Within vdW-DF-cx, trigonal Al6Ti12CN5 in P-31m (remark: doubtful: it includes the strain energy of another functional's geometry) is found to have an energy of mixing from Ti2AlN and Ti2AlC in the P63/mmc structure of -5.453 meV/atom.